DFT results

| Formula | Space group | System | Functional | Remark | Result |
|---|---|---|---|---|---|
| orthorhombic NbCr5 | Cmmm | - | PBEsol | - | ΔEf 0.08 eV atom⁻¹ |
| MgY2Te4 | R-3m | on the lattice of MgBi2Te4 | rev-vdW-DF2 | - | elastic stiffness coefficient c33 44.01 GPa; elastic stiffness coefficient c44 13.07 GPa; Poisson's ratio νH in the Hill approximation 0.244 |
| hexagonal Ti6Ge2Pt | P-62m | - | PET-MAD-S 1.6 (machine-learned potential) | - | bulk elastic modulus 130 GPa |
| rhombohedral Cd7HgS7Se | R3m | +2% uniaxial strain along [0001], other dimensions held | r2SCAN | - | avg. NN distance rNN 2.576 angstrom; d_min(Se–first shell) 2.658 angstrom; distance from selenium to the furthest atom in its first coordination sphere 2.681 angstrom |
| rhombohedral PtPd3Ga4 | R3 | - | SevenNet-l3i5 (machine-learned potential) | - | ΔEf -0.66 eV atom⁻¹ |
| monoclinic IrMn3Ag2 | Pm | -3% biaxial strain in the (001) plane | r2SCAN | - | net magnetic moment μ 0.64 μB per atom |
| orthorhombic TaAu3 | Pmmn | on the lattice of ZrAu3 | PBEsol | - | density of states within about 0.2 eV of the Fermi energy 0.366 states/eV per atom; modulus of rigidity (Hill average) 53.80 GPa; Young's modulus (Voigt–Reuss–Hill average) 144.6 GPa; Poisson's ratio νH in the Hill approximation 0.344; polycrystalline longitudinal sound velocity 3.544 km s⁻¹; polycrystalline transverse sound velocity 1.728 km s⁻¹ |
| rhombohedral PtZnPb2O6 | R3 | - | mTASK | - | hole effective mass (harmonic mean over directions) 1.638 m_e |
| rhombohedral W4Mo3 | R-3m | +2.4% biaxial strain in the (0001) plane, other dimensions held | PBEsol | - | density of states within about 0.2 eV of the Fermi energy 0.526 states/eV per atom; strain energy per atom 36.73 meV per atom; mean in-plane stress (negative in compression) 14.89 GPa |
| monoclinic Pt3Pd4Sn | C2/m | - | PET-OMat-S (machine-learned potential) | - | mean atomic volume 15.9 Å3/atom |
| hexagonal UAgGa | P6_3/mmc | - | r2SCAN | - | mean atomic volume 19.8 Å3/atom |
| hexagonal Mn2N | P6_3/mmc | - | HSE06 | without LO-TO splitting | highest-frequency Γ mode without LO–TO splitting 637 cm^-1 |
| hexagonal SrAgAl | P-62m | - | HSE06 | - | calculated energy band gap 0.00 eV |
| trigonal TlSnGaF6 | P3 | - | r2SCAN+rVV10 | - | electron band mass 0.72 m_e |
| tetragonal BaCoO2 | P4/nmm | - | PBEsol | not the ground state | ΔEf -1.68 eV atom⁻¹ |
| tetragonal LiAgSc2Se4 | I-4 | - | PBEsol | - | Debye temperature from elastic wave velocities 153.0 K |